FeRu3 (space group Pmm2) / HSE06 hybrid DFT / computed energy band gap: 0.00 eV